DFT results

Pbcn-phase HfO$_{2}$ with C substituting 3.12% of the cations, stress-free, one quasi-random Hf31CO64 cell / r²SCAN+rVV10 / ECN(C) 3.0 / mean bond length around C 1.299 Å / ECN(Hf) 5.7 / mean bond length around Hf 2.074 Å / ECN(O) 2.8 / mean bond length around O 2.037 Å